Task: estimate the optB88-vdW//r²SCAN+rVV10 result for the reaction MoCl5 → MoCl5* (between the inhibitors) at a full inhibitor layer of CF3C2H4SH (bound by CF3C2H4SH → C3H4SF3* + ½ H2; 6.1 per nm²), less one molecule per cell, on bare (110) face of tungsten (1.48 nm² supercell) (remark: not checked against measurements; the inhibitors move aside, over an unknown barrier; the reference layer relaxed to a lower form; the top may be a constrained point on the way into the layer).
Answer: energy of the transition state with respect to the separated reactants 0.95 eV and activation energy from the adsorbed state 1.60 eV

Q: What does optB88-vdW//r²SCAN+rVV10 give for tricarbonyl(2,3-dimethylbutadiene)ruthenium adsorbed on amorphous HfO2 bearing 6.7 fluorine atoms per square nanometer (1.19 nm² supercell) (remark: not checked against measurements; one patch of a glass that a learned potential made; the slab has a lower form)?
A: The adsorption energy for molecular (undissociated) adsorption, negative if favourable is -1.22 eV.